First-principles data

We ran r²SCAN on HSE06 geometries on Sb on Si's site in beta-Si3N4 in P63/m (charge 0, spin 1/2, about Cs symmetry, nucleus: N with 3 Si at 1.75 Å, 2.92 Å from the atom with the most spin) (remark: this charge is never the stable one; in a test radical the isotropic part was over 25% off the all-electron value) and found that its ¹⁴N isotropic hyperfine coupling constant is 8.65 MHz and its axial part b of the ¹⁴N hyperfine interaction (A∥ = a_iso + 2b) is 1.67 MHz.